DFT results

When CSi3 (space group P-4m2, tetragonal) is calculated with PET-OMAD-S (machine-learned potential), the lowest optical phonon at the zone centre (negative if imaginary) is 211.8 cm⁻¹.
We ran LDA on Mg2CdZnO4 (space group P3m1) and found that its lowest optical phonon at the zone centre (negative if imaginary) is 55.18 cm⁻¹.
When TiV (space group R-3m) is calculated with MEAM (force field), the lowest optical phonon at the zone centre (negative if imaginary) is 155.9 cm⁻¹.
When Al3NP2 (space group I-4m2, tetragonal) is calculated with PW91, the lowest optical phonon at the zone centre (negative if imaginary) is 126.7 cm⁻¹.
When Si2NbTa2C5 (space group Imm2) is calculated with PET-OMAD-S (machine-learned potential), the lowest optical phonon at the zone centre (negative if imaginary) is -94.27 cm⁻¹.
When AuReO4 (space group I4_1/a, tetragonal) is calculated with SevenNet-l3i5 (machine-learned potential), the lowest optical phonon at the zone centre (negative if imaginary) is -32.80 cm⁻¹.
We ran PBEsol on wurtzite InAs (space group P63mc) (+2.25% shear strain between [1-100] and [11-20]) and found that its lowest optical phonon at the zone centre (negative if imaginary) is 38.01 cm⁻¹.
When In2CTe (space group R3m, rhombohedral) (+2% (0001) biaxial strain) is calculated with MACE-MPA-0 (machine-learned potential), the lowest optical phonon at the zone centre (negative if imaginary) is 45.95 cm⁻¹.